Task: estimate the PBEsol result for In2GaP2As (space group I-4m2).
Answer: elastic modulus C33 100.3 GPa, elastic modulus C44 44.07 GPa, Poisson's ratio νH in the Hill approximation 0.282, theoretical Vickers hardness (Hv, empirical model) 5.190 GPa, speed of sound (longitudinal, polycrystalline) 4.783 km/s and vt (polycrystal) 2.636 km/s

Task: estimate the PBE+rVV10L result for berndtite (tin disulfide) (space group P-3m1) (-2% biaxial strain parallel to (0001)).
Answer: mh* (harmonic average over directions) 0.566 m_e, strain-induced change in total energy 8.936 meV per atom and mean biaxial stress (tension positive) -3.080 GPa